Simulation summary

When Pd₅Au₅In₂ [C2/m, #12] is calculated with r2SCAN meta-GGA, the N(EF) is 0.33 per eV per atom.
When Na₇In₃Se₈ [P1̄, #2] is calculated with r2SCAN+rVV10 shifted to the HSE06 gap, the calculated absorption onset energy minus bandgap is 0.14 eV, the direct-transition absorption onset at α = 10 × 10⁴ cm⁻¹ is 3.29 eV, the coefficient of direct absorption for 589 nm light is 0.17 per μm and the ideal PCE at 0.5 μm absorber thickness (direct transitions only) is 17.1 %.